Computed values

Task: estimate the DFT-PBEsol result for Rb2KNb3O9 (P3m1).
Answer: static dielectric constant ε0 31.0

Task: estimate the DFT-PBEsol result for SrLaAsS (R3m) (remark: doubtful).
Answer: static dielectric constant ε0 23.2

Q: What does DFT-PBEsol give for SrCaMgP2 (Cmc21, #36) (remark: doubtful)?
A: The static dielectric constant ε0 is 16.3.

Q: What does DFT-PBEsol give for CaZrAs2O8 (C2/m, #12)?
A: The static dielectric constant ε0 is 15.8.

Task: estimate the DFT-PBEsol result for RbAuS2 (Cmcm, #63).
Answer: static dielectric constant ε0 6.8

Task: estimate the DFT-PBEsol result for BaSn3O4 (P-62c, #190).
Answer: static dielectric constant ε0 14.9

Task: estimate the DFT-PBEsol result for Cu3InTiSe4 (P-43m) (remark: doubtful).
Answer: static dielectric constant ε0 12.4

Q: What does DFT-PBEsol give for Rh4As4Te3Se (R3, #146) (remark: doubtful)?
A: The static dielectric constant ε0 is 30.8.

Task: estimate the DFT-PBEsol result for Cu2HPS4 (P1, #1).
Answer: static dielectric constant ε0 10.8

Task: estimate the DFT-PBEsol result for Li2SiTeSe2 (Cmc21, #36).
Answer: static dielectric constant ε0 8.1

Task: estimate the DFT-PBEsol result for Ca4H6BrCl (C2/m, #12).
Answer: static dielectric constant ε0 13.7

Task: estimate the DFT-PBEsol result for Zn12SiGe5O24 (P1, #1).
Answer: static dielectric constant ε0 8.4

Q: What does DFT-PBEsol give for Lu8O8H5F3 (R3m, #160)?
A: The static dielectric constant ε0 is 14.3.

Task: estimate the DFT-PBEsol result for Li10CuAgO8 (C2/m) (remark: doubtful).
Answer: static dielectric constant ε0 8.8

Q: What does DFT-PBEsol give for Mg8S6TeSe (I-42m)?
A: The static dielectric constant ε0 is 7.0.

Q: What does DFT-PBEsol give for GaAl4P2As3 (R3m, #160)?
A: The static dielectric constant ε0 is 11.8.

Task: estimate the DFT-PBEsol result for GaAl2As2Sb (Imm2, #44) (remark: doubtful).
Answer: static dielectric constant ε0 13.8

Task: estimate the DFT-PBEsol result for Y3In3Se5S (Cm) (remark: doubtful).
Answer: static dielectric constant ε0 32.2

Task: estimate the DFT-PBEsol result for SrSO2 (Aea2, #41).
Answer: static dielectric constant ε0 9.5

Task: estimate the DFT-PBEsol result for Mg2ZnBN3 (P63/mmc, #194) (remark: doubtful).
Answer: static dielectric constant ε0 9.1

Q: What does DFT-PBEsol give for ZnSiO3 (Pnma, #62)?
A: The static dielectric constant ε0 is 19.6.

Task: estimate the DFT-PBEsol result for MgZnAgF5 (Cmc21, #36).
Answer: static dielectric constant ε0 7.5

Q: What does DFT-PBEsol give for AgSnCl3 (R-3) (remark: doubtful)?
A: The static dielectric constant ε0 is 17.2.

Task: estimate the DFT-PBEsol result for Ir2BiAsS2 (P21, #4).
Answer: static dielectric constant ε0 25.0